| crystal | space group | method | remark | total magnetic moment per atom [μB/atom] |
|---|---|---|---|---|
| Er3Rh2Ge2Si | Cmcm | r2SCAN | 4f moments left out | 0.00 |
| Ni3Mn2Mo3N8 | Cm | r2SCAN | - | 0.00 |
| CdBeTe2 | I-42d | r2SCAN+rVV10 | - | 0.00 |
| ordered LaGe0.5Si1.5 | Imm2 | r2SCAN | - | 0.00 |
| NaCu9 | P4/nmm | r2SCAN | - | 0.00 |
| NaHf4Sn2B6 | P-3m1 | r2SCAN | - | 0.00 |
| ThZrO4 | P2/c | HSEsol | - | 0.00 |
| Co16Al15B | P2/c | r2SCAN | - | 0.00 |
| Al7TiV7BO28 | P1 | HSE06 | the magnetic order is undecided | 0.11 |
| Zr2Ta4S | P4/nmm | r2SCAN | - | 0.00 |
| Bi12Se19 | P2_1/m | r2SCAN+rVV10 | - | 0.00 |
| Ba2IrO4 | I4/mmm | r2SCAN | the magnetic order is undecided | 0.13 |
| InGa2Sb3 | Cc | r2SCAN+rVV10 | - | 0.00 |
| CaSc8SiS10 | P1 | r2SCAN | - | 0.00 |
| NiPt3Zn4 | P2/m | r2SCAN | - | 0.00 |
| PbGa3Te4 | C2/m | r2SCAN+rVV10 | - | 0.00 |